Calculated properties

We ran HSE on the (11-20) surface of YAuSi in P63mc (8.5 Å film) (remark: doubtful) and found that its N(E) within ~0.2 eV of E$_{F}$ is 0.144 states/eV per atom.
We ran r2SCAN+D3(BJ) on a Ge$_{\mathrm{In}}$ center (site 2 of 2) in InTeH in P1, no. 1 (1 in every 8 substituted) and found that its calculated widest gap in the density of states around E$_{F}$ is 0.546 eV and its calculated HOMO-LUMO energy gap ΔE$_{HL}$ is 0.000 eV.
When the (0001) surface of Au$_{2}$Bi$_{3}$ in P6$_{3}$/mmc, no. 194 (20.0 Å thin film) is calculated with HSE (remark: doubtful: it includes the strain energy of another functional's geometry), the specific surface energy is 0.5 J m-2.
We ran PBEsol+DMFT on Zr$_{2}$CrN$_{3}$ in Immm, no. 71 and found that its maximum long-time d-shell magnetic moment in the paramagnetic phase is 2.409 μ_B and its max. instantaneous d moment is 2.821 μ_B.